DFT results

Within DFT-PBEsol, Mg6InGa5 in C2/m is found to have a volume of 19 Å³/atom.
Within DFT-PBEsol, Sr5CaZn4Ga2 in P3m1 is found to have a volume of 27 Å³/atom.
hexagonal CoS was studied in HISS, where its calculated band gap equals 0.0 eV.
V_{Se}× (site 3 of 7) in Hf2Ta2Se7Te in Pm (supercell size: 24 atoms) was studied in rVV10, where its density of states within about 0.4 eV of the Fermi level equals 0.357 states/eV per atom.
In6P2As3Sb in P2/m was studied in DFT-PBEsol, where its shortest distance between two atoms equals 2.743 Å.
Within r2SCAN+rVV10, the (010) facet of V4Cr3 in Cm (4.3 Å thick) is found to have a density of states within about 0.2 eV of the Fermi level of 1.139 states/eV per atom.
Cs_{Ba} (8-fold site) in Ba3SiO5 in I4/mcm (1 of 12 replaced) was studied in DFT-r2SCAN, where its substitution energy equals 4.3 eV.
Within DFT-PBEsol, Nb_{Sc} in ScIrCoGa in F-43m (1 of 8 replaced) is found to have a density of states within about 0.4 eV of the Fermi level of 0.444 states/eV per atom, a spin polarisation near the Fermi level of 21.97 %, a net spin moment of the cell of 1.914 μB and a largest spin moment on one atom of 0.316 μB.
Si_{Ge} (6-fold site) in monoclinic CaGe2O5 (1 of 8 replaced) was studied in DD-PBE0, where its calculated widest gap near the Fermi level equals 5.798 eV and its calculated gap between filled and empty levels equals 5.798 eV.
The (010) facet of AgSn5 in Cmmm (22.0 Å thick) was studied in DFT-r2SCAN, where its work function equals 4.2 eV.
Within PET-OMat-S (machine-learned potential), Hf2CuGe in P21/m is found to have a lowest optical phonon at the zone centre (negative if imaginary) of 78.92 cm⁻¹.
AlGa7Ge4O20 in P2 was studied in LAK (remark: doubtful: it includes the strain energy of another functional's geometry), where its energy of mixing from Ga2GeO5 and Al2GeO5 in the Pnnm structure equals 2.833 meV/atom.
Br substituting for O (3-fold site) in M-YTaO4 in C2/c (1 in 16) was studied in OFR2, where its net spin moment of the cell equals 1 μB.
The (11-20) facet of HgZn2Se2Te in P3m1 (8.4 Å thick) was studied in DFT (LDA), where its ionization energy equals 5.6 eV.
Within r2SCAN+rVV10, Co_{Zr} in Th3P4-type Zr3N4 (1 of 12 replaced) (remark: doubtful: the moment doesn't fit the electron count, so bands are partly filled on this k-mesh) is found to have a calculated gap between filled and empty levels of 0.000 eV.
The (110) facet of Au5Ag4Ge in P4/mmm (8.2 Å thick) was studied in DFT-PBEsol, where its work function equals 4.7 eV.
S_{Se}× (site 3 of 4) in TaPt2S2Se4 in Cm (supercell size: 27 atoms) was studied in TASK, where its density of states within about 0.4 eV of the Fermi level equals 0.292 states/eV per atom.
Within HISS, La3Co3Bi in P63/m is found to have a density of states within about 0.4 eV of the Fermi level of 0.420 states/eV per atom, a spin polarisation near the Fermi level of -25.22 % and a largest spin moment on one atom of 1.973 μB.
Within DFT-r2SCAN, V_{Zn}× in B1 ZnO (supercell size: 32 atoms) is found to have a mean outward shift of the defect site's first shell of neighbours of 0.158 Å and a largest shift of a host atom of 0.158 Å.
The (0001) surface of Co4Ni3 in P63/m (4.0 Å film) was studied in MEAM (force field), where its surface energy equals 1.7 J/m2.
Within DFT-r2SCAN, a neutral Mg vacancy in MgY4AuZn2 in R-3m (32-atom cell) is found to have a density of states within about 0.4 eV of the Fermi level of 0.745 states/eV per atom.
Within rSCAN, Pt_{Mg}× in Mg2Pt3Si in R-3m (supercell size: 24 atoms) is found to have a density of states within about 0.4 eV of the Fermi level of 0.265 states/eV per atom.
A neutral Bi vacancy in Mg2RhBiO6 in R3 (40-atom cell, from the pure elements) was studied in MACE-MPA-0 (machine-learned potential), where its defect formation energy equals 4.0 eV.
Within PET-MAD-S 1.6 (machine-learned potential), Nb_{Ta} (site 2 of 3) in Ta6Mo in I4/mmm (1 of 30 replaced) is found to have a substitution energy of 0.0 eV.